Sr₂Pt₆GaGe (strontium platinum gallium germanide) [C2/m, No. 12] | r²SCAN | resistivity times mean free path along worst axis 41.6 ×10⁻¹⁶ Ω m²
Ba₆Sb₂PS [P2₁/c, No. 14] | r²SCAN+rVV10 | net moment 0.10 μB/atom
Ag6GeF12 [R-3] | r²SCAN (remark: metallic, and in good metals electrons carry most of the heat) | bulk over shear modulus 7.51 | longitudinal sound speed 3.59 km/s | transverse sound speed 1.21 km/s | mean sound speed 1.37 km/s | Debye temperature 167 K | minimum lattice thermal conductivity 0.56 W/(m K)
La-Pt-Zn compound La₄PtZn₃ [P4/mmm, No. 123] | r²SCAN | unscreened plasma energy of free electrons 3.81 eV | least unscreened plasma energy over polarisations 2.84 eV | lowest plasmon 11.73 eV | plasmonic quality −ε1/ε2 at 633 nm 0.23 | sunlight absorbed by an opaque piece 38 % | daylight through a 10 nm film 23 %